## the reaction MoOF4* → MoOF3* + F* on Mo(110) precovered with 10.7 O per nm², 1.12 nm² cell
r2SCAN+rVV10//rev-vdW-DF2 results
remark: the same calculation in rev-vdW-DF2 missed its lab check on clean surfaces' barriers; the layer rearranges into a higher form than its reference, and a lower one may exist; an adsorbed state may be short-lived; the layer has a lower arrangement that the search missed
activation barrier from the adsorbed reactant: 0.44 eV

## dimerized Si(100)-(2×1) with one terminal Si-H bond per dimer atom, etch step (*Si)2(*SiH)Si• + NF3(g) → (*Si)2(*SiH)SiF + NF2(g) (the dangling bond taking F from NF3), computational cell spanning 1.18 nm² in the surface plane
HSE06-D3(BJ)//r2SCAN+rVV10 results
remark: its k-points omit Γ, so the gap may be too wide
lowest unoccupied level of the slab (after the step, with any gaseous product gone, relative to vacuum): -3.61 eV

## single adsorbed platinum atom on (110)-oriented copper strained 3% in biaxial tension
transition-state theory on RPBE with r2SCAN+rVV10's prefactor results
remark: not checked against measurements; the adatom is metastable, as it's lower once it enters or rearranges the surface
rate per path of hopping in the second easiest direction (25 °C): 8.6e-15 s⁻¹
rate per path of hopping in the second easiest direction (100 °C): 1.6e-09 s⁻¹
rate per path of hopping in the second easiest direction (250 °C): 0.0017 s⁻¹
rate per path of hopping in the second easiest direction (400 °C): 3.7 s⁻¹

## 4H-carborundum (P6$_3$mc), phosphorus substituting for silicon paired with magnesium substituting for silicon (PSi–MgSi), 4H polytype, charge +1, C1 symmetry, atom: the defect's P, with 4 C as neighbours
RPBE at r2SCAN's lattice results
single-atom (Einstein) wavenumber (stiffest axis, with all other atoms held): 553 cm-1

## C on O's site near the interface of amorphous Al2O3 on β-Ga2O3(-201), 0.8 Å into β-Ga$_2$O$_3$ from interface 1
DFT-HSE06 results
remark: one site in one model; shallow levels aren't counted; the defect moves or rebonds away from this site; includes a wider rearrangement of the stack
stable charge with the Fermi level at the VBM of β-Ga2O3: 6 e
stable charge with the Fermi level at the CBM of β-Ga2O3: -1 e

## Ag atom occupying an Ir site in amorphous Ir$_{45}$Ta$_{55}$, sample mean, one value per site
RPBE on r2SCAN geometries results
remark: not checked against measurements; a learned potential made the glass; only 2 sites gave a value; sites were chosen for an easy hop of the host's atom
binding energy to a neighbouring Ir vacancy (positive if they attract): 0.03 eV
barrier to hop into a neighbouring Ir vacancy: 0.61 eV

## Sc(OH)F(H$_2$O)–OSc(OH)$_2$(H$_2$O) + H2O (aqueous Sc–O cleavage, Sc$_2$O$_3$ cluster model), pure-water hydrolysis, 3 explicit water molecules added
ωB97M-V/C-PCM//B3LYP-D4 results
remark: this method missed its lab check; includes the metal's uptake of water; the metal may hold too few waters; forms with a further bridge, which can be much lower, were left out
Gibbs energy of the reactant complex relative to the separated reactants (25 °C): -108.2 kJ/mol
Gibbs energy of the transition state relative to the separated reactants (Sc-O breaks, 25 °C): -66.6 kJ/mol
Gibbs energy of the product complex relative to the separated reactants (25 °C): -82.4 kJ/mol

## c-diindium trioxide, lead substituting for indium (PbIn), indium site of C2 point symmetry, charge q = +1, scattering from mobile carriers omitted, [defect] = 1 × 10²⁶ m⁻³
PBEsol (partly with r2SCAN force constants) + T-matrix and Boltzmann transport results
remark: the same calculation in r2SCAN missed its lab check on dopants that give free carriers; the defect's scattering is probably a little low
mean phonon-defect scattering rate from the force-constant change alone (0.5 THz): 0.0025 ns⁻¹
mean phonon-defect scattering rate from the force-constant change alone (1 THz): 0.040 ns⁻¹
mean phonon-defect scattering rate from the force-constant change alone (1.5 THz): 0.20 ns⁻¹
mean phonon-defect scattering rate from the force-constant change alone (2 THz): 0.68 ns⁻¹
mean phonon-defect scattering rate from the force-constant change alone (3 THz): 4.8 ns⁻¹
mean phonon-defect scattering rate from the force-constant change alone (4 THz): 7.5 ns⁻¹

## surface reaction SiH$_2$I$_2$_ad → SiH$_2$I_ad + I_ad on Si-terminated TaSi$_2$(10$\bar{1}$2) in the presence of 7.9 coadsorbed Br per nm², 1.53 nm² of surface per periodic cell
optB88-vdW//rev-vdW-DF2 results
remark: not checked against measurements; the surface itself rearranges; an adsorbed state may be short-lived; it may split as it lands; the layer rearranges into a higher form than its reference, and a lower one may exist; the layer has a lower arrangement that the search missed; may include a further rebuilding of the surface
reaction energy (each species adsorbed separately): 0.69 eV

## a 3-atom Pt cluster on bare C54-TiSi2(001), lowest form found, including any reaction with the surface
RPBE results
remark: the same calculation in r2SCAN+rVV10 missed its lab check; may include a change of the surface itself; it reacts with the surface, and a lower structure may well be missing; the thin slab distorts; the surface is metastable, as it has a lower form
binding energy per atom against isolated adatoms (positive if bound): 0.22 eV
energy per atom relative to the bulk metal: -1.16 eV
binding energy per atom against free atoms (positive if bound): 5.99 eV

## amorphous oxide of Ga and Zn in the atomic ratio 1:5, Zn atom (bonded to 4 O; 3.37 Å from the defect) at an O vacancy (charge 0; the missing O was bonded to 2 Ga and 1 Zn; nearest metals Ga at 1.6 Å, Ga at 1.8 Å, Zn at 2.5 Å, Zn at 3.0 Å and Zn at 3.4 Å)
HSE06 on r2SCAN geometries results
remark: such values missed their lab check; a learned potential made the glass
quadrupole coupling C_Q of ⁶⁷Zn: 21.6 MHz

## ordered Hf$_{0.5}$Zr$_{0.5}$O$_2$ (Pc), nitrogen substituting for oxygen paired with nitrogen substituting for oxygen (NO–NO), polar orthorhombic phase, Hf and Zr in alternate (001) planes, charge -1, spin 1/2, on the O site with 2 Hf and 1 Zr at a mean 2.11 Å and the O site with 2 Hf and 2 Zr at a mean 2.19 Å, about C1 symmetry, nucleus: O with 2 Hf at 2.04 to 2.16 Å and 1 Zr at 2.15 Å, 2.68 Å from the atom with the most spin
DD-PBE0 on HSE06 geometries results
remark: this charge is never the stable one
isotropic ¹⁷O hyperfine coupling a: -13.7 MHz
axial ¹⁷O hyperfine coupling b (A∥ = a + 2b): -7.28 MHz
quadrupole coupling eQVzz/h of ¹⁷O: 1.66 MHz
net spin on the atom (in its Voronoi cell): 0.043 electrons

## CuAu-I ordered InGaAs2 (P-4m2), Si on In's site next to interstitial H, In and Ga in alternate (001) planes (the real alloy is mostly random), charge 0, Cs symmetry, local vibrational mode: the highest of 5, mainly a stretch of Si-H
DFT-r2SCAN results
harmonic wavenumber: 1933 cm-1
harmonic wavenumber (64-site cell, one k-point): 1941 cm-1
harmonic wavenumber (D in place of the defect's H): 1387 cm-1
harmonic wavenumber (³⁰Si in place of ²⁸Si at the defect's Si): 1931 cm-1

## (101) surface of α-cristobalite SiO$_2$ with 4.9 Q³ silanols/nm², band of the antisymmetric C-H stretch of CH3 bonded to N (the lower in wavenumber of 2 such; 5 modes per cell) at the reacting site after the step La-O-H* + Hf(NMe2)4 → La-O-Hf(NMe2)3* + HNMe2 (earlier: LaCp3 binds at O-H and loses Cp as CpH, then H2O replaces the grafted group's Cp with OH, releasing CpH (twice)), cell covering 1.6 square nanometres
rev-vdW-DF2 results
remark: not checked against measurements; other bonds also changed, which the equation doesn't show; the product may have lower forms
infrared intensity (per cell, field normal to the surface): 61 km/mol

## anatase titanium(IV) oxide (I4$_1$/amd), zinc substituting for titanium (ZnTi), overall spin moment 1 μB when the defect charge is +1, 0 μB when it is 0
r2SCAN + one-dimensional multiphonon theory with HSE06 coupling results
remark: the same atoms are lower as another defect; the host also self-traps holes; from an extrapolated curve; such values missed their lab check badly, and real capture can be far faster
direct multiphonon capture cross-section at 300 K (hole capture at charge 0): 5.9e-17 cm²

## the aqueous cleavage of the Si-Br bond of SiH2(SiH3)-Br (a cluster model of silicon after a halogen's etch) by water (helped by HF), 3 further explicit waters, etchant at 1 mol/L, an alternative to the lowest path found, direct path with no adduct
ωB97M-V/C-PCM//B3LYP-D4 results
remark: this method missed its lab check; rough, as a constrained structure stands in for a saddle
Gibbs energy barrier at 25 °C (largest rise from the reactants or any minimum reached first): 38.2 kJ/mol

## the reaction AlH2(acac)* → AlH(acac)* + H* on Al/Cu-terminated θ-CuAl2(101), acac: acetylacetonate
optB88-vdW//rev-vdW-DF2 results
remark: the same calculation in rev-vdW-DF2 missed its lab check; the surface itself rearranges
activation barrier from the adsorbed reactant: 0.21 eV
energy of the transition state relative to the gas-phase reactant: -1.42 eV

## orthorhombic (Pca2_1) Hf$_{0.5}$Zr$_{0.5}$O$_2$(111) ferroelectric capacitor with Ru(0001) electrodes at zero bias, 6 cation planes thick, ordered alloy, hcp Ru strained to fit the film, abrupt single-domain model, polarization counted from cubic fluorite, with V in place of all the outermost cations and 1/2 O added for each outermost cation at its top interface, at the bottom electrode
RPBE on r2SCAN+rVV10 geometries results
remark: the same calculation in r2SCAN+rVV10 missed its lab check; sensitive to spin; includes any change in the interface's bonding
change in the electron barrier on polarization switching (pointing away from the electrode minus toward it): -0.15 eV

## θ-aluminum(III) oxide (C2/m), nitrogen substituting for oxygen (NO), O site in a shell of 4 Al, mean radius 1.93 Å, charge states 0 and -1 with net moments of 1 μB and 0 μB respectively, the 0 state being metastable
DFT-r2SCAN results
remark: such values missed their lab check
effective phonon energy (charge 0, along the 0/-1 configuration coordinate): 52 meV
relaxation energy (charge -1, from the geometry of charge 0): 1.60 eV
Huang Rhys factor (charge -1, from the geometry of charge 0): 22
effective phonon energy (charge -1, along the 0/-1 configuration coordinate): 65 meV
emission width at 0 K (electron capture at charge 0): 0.78 eV

## titanium trialuminide (TiAl$_3$) (I4/mmm), V_Ti–P complex
RPBE on rescaled r2SCAN geometries results
remark: not checked against measurements
log10 of the vacancies per host atom needed to trap half of the P (100 °C): -30.4
log10 of the vacancies per host atom needed to trap half of the P (400 °C): -17.4
log10 of the vacancies per host atom needed to trap half of the P (800 °C): -11.4

## amorphous In-Ga oxide (In:Ga = 3:1), In atom (bonded to 5 O; to 6 O without the defect; 3.59 Å from the defect) at an O vacancy with one H 2.3 Å away (charge -1; as H on metal; the missing O was bonded to 4 In; the metals nearest to the vacant site are Ga at 1.6 Å, In at 2.2 Å, In at 2.3 Å, In at 2.6 Å and In at 3.7 Å)
LAK on r2SCAN geometries results
remark: such values missed their lab check, which had only other elements; a learned potential made the glass; it may ionize in a larger cell; metals trap two of the electrons, and in HSE06 such forms are almost never as stable as charge +1
quadrupole coupling C_Q of ¹¹⁵In: 330 MHz

## zero-bias junction of FE Hf$_{0.5}$Zr$_{0.5}$O$_2$(001) (Pca2_1) with O-terminated IrO$_2$(100) on both sides, 8 cation planes thick, ordered alloy, rutile IrO2 strained to fit the film, abrupt single-domain model, polarization counted from cubic fluorite, with 1/2 N added for each outermost cation at its top interface, polarized toward the top interface, at the interface that the polarization points toward
r2SCAN+rVV10 results
remark: not checked against measurements; the film reconstructed here
areal density of contacts from the film's Hf to the electrode's O: 5.0 per nm²
shortest length of contacts from the film's Hf to the electrode's O: 2.18 Å
mean length of contacts from the film's Hf to the electrode's O: 2.34 Å
areal density of contacts from the film's Hf to the electrode's Ir: 6.3 per nm²
shortest length of contacts from the film's Hf to the electrode's Ir: 2.78 Å
mean length of contacts from the film's Hf to the electrode's Ir: 3.28 Å

## Ni interstitial in a-SrTiO$_3$, ensemble mean over amorphous models, lowest-energy site in each
DD-PBE0 on r2SCAN geometries results
remark: not checked against measurements; a learned potential made the glass
transition level above valence band (+3/+2): 1.24 eV
transition level above valence band (+2/+1): 3.56 eV
transition level above valence band (+1/0): 4.55 eV

## reaction Ir(MeCp)(chd)* + O* → Ir(MeCp)* + cyclo[CH(O)CHCH2CH2CHCH]* on Ir(211), chd: 1,3-cyclohexadiene
harmonic transition-state theory on RPBE//rev-vdW-DF2 results
remark: an adsorbate's ring lies on the surface, and has nearly left its metal; a much lower path may exist; only an estimate, as no saddle converged
log10 of the forward rate constant in s⁻¹ (200 °C, per site at unit coverages): -17.3
log10 of the forward rate constant in s⁻¹ (300 °C, per site at unit coverages): -11.9
log10 of the forward rate constant in s⁻¹ (400 °C, per site at unit coverages): -8.2